Computed values

DFT-r2SCAN gives LaZr2Si4 [Immm] an avg. Bader charge (La) of 1.30 e, an avg. Bader charge (Zr) of 1.40 e and an avg. Bader charge (Si) of -1.02 e.

r2SCAN+rVV10 predicts that Na₃Pm₃HfS₈ [R3̄m] has an average volume of sodium atoms by Bader partitioning of 9.2 Å^3, an average volume of promethium atoms by Bader partitioning of 18.3 Å^3, an average volume of hafnium atoms by Bader partitioning of 12.4 Å^3 and an average volume of sulfur atoms by Bader partitioning of 33.4 Å^3.

DFT-r2SCAN predicts that Sr2Cu5Ga4 [Fmmm] has a bare plasma frequency ω_pl of 4.12 eV, a root mean square (RMS) electron velocity on the Fermi surface of 5.68 ×10⁵ m/s, a ρλ of 17.5 ×10⁻¹⁶ Ω m², a smallest intraband plasma frequency of 3.39 eV, a plasma frequency along the direction where it is highest of 4.69 eV and a resistivity–mean free path product along the best axis of 13.8 ×10⁻¹⁶ Ω m².

r2SCAN+rVV10 predicts that Na₂Ca₃Br₈ [C2/m] has an effective mass of electrons at an angle of 7° to the crystallographic c axis of 0.39 mₑ, an electron mass parallel to the b-axis of 0.41 mₑ and a CB effective mass m_e* at 7° from the a* direction of 0.47 mₑ.